Computed values

HSE06 on r²SCAN geometries gives a Ga atom (with a share of the trapped electrons; neighbours O at 1.86, 1.94, 1.98 and 2.26 Å; nearest metal Ga at 2.53 Å; 1.81 Å from the defect) at an O vacancy with one H 3.0 Å away (charge -1; as H on metal; the missing O was bonded to 3 Ga; the metals nearest to the vacant site are Ga at 1.5 Å, Ga at 1.8 Å, Ga at 2.3 Å, Ga at 3.2 Å and Ga at 3.5 Å) in amorphous Ga2O3 (remark: such values missed their lab check; a learned potential made the glass; metals trap two of the electrons; the sign means little, as η is near 1) a ⁷¹Ga quadrupole coupling constant (C_Q) of -12.9 MHz and an EFG asymmetry parameter η of 0.98.
r2SCAN meta-GGA gives a Ga atom (bonded to 5 O; 3.40 Å from the defect) at an O vacancy holding two H (charge 0; as two H on metals; the missing O was bonded to 3 Ga; nearest metals Ga at 1.9 Å, Ga at 2.1 Å, Ga at 2.6 Å, Ga at 3.0 Å and Ga at 3.4 Å) in gallium zinc oxide (amorphous, 5 Ga per 1 Zn) (remark: such values missed their lab check; a learned potential made the glass) a ⁷¹Ga quadrupole coupling constant (C_Q) of -11.2 MHz and an EFG asymmetry parameter η of 0.30.
LAK on r²SCAN geometries gives a Ga atom (bonded to 4 O at 1.84 to 1.87 Å) in indium gallium oxide (amorphous, 1 In per 1 Ga) (pristine, quenched model 7) (remark: such values missed their lab check; a learned potential made the glass; the sign means little, as η is near 1) a ⁷¹Ga quadrupole coupling constant (C_Q) of 7.8 MHz.
r2SCAN meta-GGA predicts that a Ga atom (bonded to 4 O; 3.64 Å from the defect) at interstitial H (charge +1; as a hydroxyl; nearest metals Ga at 2.4 Å, Zn at 2.5 Å, Ga at 2.6 Å, Ga at 3.0 Å and Ga at 3.1 Å) in gallium zinc oxide (amorphous, 2 Ga per 1 Zn) (remark: such values missed their lab check; a learned potential made the glass) has a ⁷¹Ga quadrupole coupling constant (C_Q) of 7.6 MHz and an EFG asymmetry parameter η of 0.56.
HSE06 on r²SCAN geometries gives a Ga atom (bonded to 5 O; 3.92 Å from the defect) at an O vacancy holding one H (charge -1; as H on metal; the missing O was bonded to 1 In and 2 Ga; nearest metals Ga at 1.4 Å, Ga at 1.6 Å, In at 2.4 Å, Ga at 2.9 Å and Ga at 3.4 Å) in indium gallium oxide (amorphous, 1 In per 5 Ga) (remark: such values missed their lab check; a learned potential made the glass; metals trap two of the electrons, and in HSE06 such forms are almost never as stable as charge +1) a ⁷¹Ga quadrupole coupling constant (C_Q) of -11.4 MHz.
LAK on r²SCAN geometries predicts that a Ga atom (bonded to 4 O; 3.89 Å from the defect) at an O vacancy (charge +2; the missing O was bonded to 2 Ga and 1 Zn; nearest metals Ga at 1.9 Å, Zn at 2.1 Å, Ga at 2.6 Å, Ga at 3.4 Å and Ga at 3.4 Å) in a-InGaZnO (In:Ga:Zn = 1:4:1) (remark: such values missed their lab check; a learned potential made the glass; includes a lasting rearrangement of the glass) has a ⁷¹Ga quadrupole coupling constant (C_Q) of 17.2 MHz.
LAK on r²SCAN geometries gives a Ga atom (bonded to 4 O; 2.83 Å from the defect) at interstitial H (charge -1; as H on metal; nearest metals In at 1.8 Å, In at 2.1 Å, Ga at 2.7 Å, Ga at 2.8 Å and In at 3.2 Å) in amorphous In-Ga-Zn oxide (In:Ga:Zn = 2:3:1) (remark: such values missed their lab check; a learned potential made the glass; the structure isn't a minimum in HSE06; usually not the lowest form at this charge; includes a lasting rearrangement of the glass) a ⁷¹Ga quadrupole coupling constant (C_Q) of -22.3 MHz.
r2SCAN meta-GGA gives a Ga atom (neighbours O at 1.87, 1.90, 1.93, 2.01 and 2.01 Å; nearest metal Ga at 2.80 Å; 2.31 Å from the defect) at interstitial H (charge +1; as a hydroxyl; nearest metals Ga at 2.3 Å, In at 2.7 Å, Ga at 3.1 Å, In at 3.3 Å and Ga at 3.3 Å) in amorphous In-Ga oxide (In:Ga = 1:2) (remark: such values missed their lab check; a learned potential made the glass) a ⁷¹Ga quadrupole coupling constant (C_Q) of -20.2 MHz and an EFG asymmetry parameter η of 0.62.